{"compound": "Bi4GeSe7", "space_group": "P-3m1, trigonal", "method": "r²SCAN+rVV10 shifted to the HSE06 gap", "static refractive index n(0)": 4.27, "optical permittivity ε_opt": 18.3, "RI at 589 nm": 5.88, "long-wavelength birefringence": 0.199, "birefringence Δn at 589 nm": 1.087, "photon energy hν at the 1 per micron onset of direct absorption [eV]": 1.28}
{"compound": "AuAsO4", "space_group": "C2/c, monoclinic", "method": "r²SCAN shifted to the HSE06 gap", "static refractive index n(0)": 1.96, "optical permittivity ε_opt": 3.84, "RI at 589 nm": 2.02, "long-wavelength birefringence": 0.257, "birefringence Δn at 589 nm": 0.283, "constringence": 22}